DFT (r2SCAN) gives a neutral Zn vacancy in MgAuZn2 [I4/mmm] (Zn-rich) an energy of formation of -0.1 eV.
DFT (r2SCAN) predicts that V(Ga) (q = 0) in ordered Ga0.5Al0.5Sb [R3m] (gallium-rich environment) has an energy of formation of 2.8 eV.
DFT (r2SCAN) predicts that V(N) (q = 0) in AlSiCN [P3m1] (nitrogen-rich environment) has an energy of formation of 6.3 eV.
r2SCAN+U gives V(Ni) (q = 0) in Mg3Ni3MnO8 [C2/m] (nickel-rich environment) an energy of formation of 3.9 eV.
DFT (r2SCAN) gives V(O) (q = 0) in BiIrO4 [C2/c] (oxygen-rich environment) an energy of formation of 2.4 eV.
r2SCAN+U predicts that a neutral O vacancy in Sr3MnTiO7 [I4mm] (O-rich) has an energy of formation of 2.1 eV.
DFT (r2SCAN) predicts that V(O) (q = 0) in NiSiO3 [C2/c] (oxygen-rich environment) has an energy of formation of 5.3 eV.
r2SCAN+rVV10 predicts that V(Te) (q = 0) in AgCu2AsTe4 [I-42m] (tellurium-rich environment) has an energy of formation of 1.2 eV.
r2SCAN+rVV10 predicts that V(Tl) (q = 0) in tetragonal TlInTe2 (thallium-rich environment) has an energy of formation of 1.1 eV.
r2SCAN+rVV10 predicts that V(Te) (q = 0) in Bi4MgTe7 [P-3m1] (tellurium-rich environment) has an energy of formation of 1.8 eV.
DFT (r2SCAN) gives V(Ga) (q = 0) in CaPd3Ga2 [P6/mmm] (gallium-rich environment) an energy of formation of 2.0 eV.
DFT (r2SCAN) predicts that V(Fe) (q = 0) in FeB2 [Pmmn] (iron-rich environment) has an energy of formation of 3.9 eV.
DFT (r2SCAN) gives a neutral Se vacancy in BiSc6Se3 [P21/m] (Se-rich) an energy of formation of 3.7 eV.
DFT (r2SCAN) gives V(O) (q = 0) in α-PbGe4O9 (oxygen-rich environment) an energy of formation of 3.1 eV.
DFT (r2SCAN) gives V(Ir) (q = 0) in MnIr4 [I4/m] (iridium-rich environment) an energy of formation of 2.0 eV.
r2SCAN+rVV10 predicts that V(S) (q = 0) in ordered ZnTe0.8S0.2 [Imm2] (sulfur-rich environment) has an energy of formation of 3.7 eV.
DFT (r2SCAN) gives V(O) (q = 0) in Ba4Lu6O13 [Iba2] (oxygen-rich environment) an energy of formation of 6.2 eV.
DFT (r2SCAN) predicts that V(In) (q = 0) in ordered In0.5Al0.5Se [I4/mcm] (indium-rich environment) has an energy of formation of 0.5 eV.
DFT (r2SCAN) predicts that a neutral N vacancy in LiGe2N3 [Cmc21] (N-rich) has an energy of formation of 2.2 eV.
hybrid DFT (HSE06) gives V(Se) (q = 0) in pyrite-type MgSe2 (selenium-rich environment) an energy of formation of 1.3 eV.
DFT (r2SCAN) gives V(Mn) (q = 0) in Mn3Ga4 [P4/mmm] (manganese-rich environment) an energy of formation of 0.4 eV.
r2SCAN+rVV10 predicts that V(O) (q = 0) in Sr4Zr4O11 [Pm] (oxygen-rich environment) has an energy of formation of 6.6 eV.
DFT (r2SCAN) gives V(O) (q = 0) in RaGe4O9 [P321] (oxygen-rich environment) an energy of formation of 3.7 eV.
DFT (r2SCAN) predicts that V(O) (q = 0) in K4UO5 [P-1] (oxygen-rich environment) has an energy of formation of 4.8 eV.